Simulation summary

MgAl2O4 spinel [Fd-3m] / PBEsol with ACBN0's U's / site-averaged ACBN0 Hubbard correction U for the p manifold of the anion with the highest electronegativity 9.8 eV